First-principles data

Task: estimate the DFT (r2SCAN) result for a two-dimensional crystal of TbLaTe6 (+0.8% biaxial strain in its plane) (remark: doubtful).
Answer: workfunction 5.11 eV